DFT results

Task: estimate the r2SCAN+rVV10 result for antipolar orthorhombic (Pbca) HfO2 with Ce on 6.25% of the cation sites (clamped to the polar phase's (111) plane at -2% biaxial strain, in its own lowest orientation, one quasi-random Hf30Ce2O64 cell).
Answer: mean Bader charge of Ce 2.41 e, mean Bader charge of Hf 2.73 e and mean Bader charge of O -1.35 e

Task: estimate the r2SCAN+rVV10 result for antipolar orthorhombic (Pbca) Hf0.5Zr0.5O2 with Ce on 6.25% of the cation sites (clamped to the polar phase's (001) plane at -2% biaxial strain, in its own lowest orientation, one quasi-random Hf15Zr15Ce2O64 cell).
Answer: mean Bader charge of Ce 2.41 e, mean Bader charge of Hf 2.73 e, mean Bader charge of Zr 2.69 e and mean Bader charge of O -1.34 e